Computed values

P21/c MoO2(10-1) on Cc Cu2SiS3(010); r2SCAN+rVV10 with HSE06 band edges (remark: this method failed a lab check: a barrier's change between two metals on one substrate); Schottky barrier height for electrons: 1.79 eV; Schottky barrier height for holes: 0.72 eV
I41/amd TaBO4(110) on P212121 BaSiO3(001); r2SCAN+rVV10 with HSE06 band edges; valence band offset E_v(film) − E_v(substrate): -0.70 eV; conduction band offset E_c(film) − E_c(substrate): -1.86 eV
Pa(101)/Bi2Ti4O11(100) junction; r2SCAN+rVV10 (remark: this method failed a lab check: work of separation); work of separation: 2.75 J/m^2
NiW on amorphous Al2O3; DFT (r2SCAN) (remark: a learned potential made the glass); workfunction of the detached gate metal: 4.447 eV; unrelaxed W_sep: 1.862 J/m^2
Ba3MgNb2O9(0001)/ZnGa2O4(111) junction; r2SCAN+rVV10; work of separation: 2.96 J/m^2; shortest nearest-neighbor distance across the interface: 1.93 Å; interface dipole barrier: -1.64 eV
Ni3N(11-21)/YCu5(10-10) junction; r2SCAN+rVV10; work of separation: 3.63 J/m^2; shortest nearest-neighbor distance across the interface: 2.27 Å; CPD: 1.60 eV
MnAl(001)/PtGeSe(010) junction; r2SCAN+rVV10 (remark: this method failed a lab check: work of separation); work of separation: 2.38 J/m^2
amorphous Si0.6Sc0.4O1.8 on top of Si; r2SCAN with hybrid band edges (remark: a learned potential made the glass; this method failed its lab check); ΔE_c (insulator minus the semiconductor): 2.176 eV; ΔE_v (barrier for holes from the semiconductor into the insulator): 4.56 eV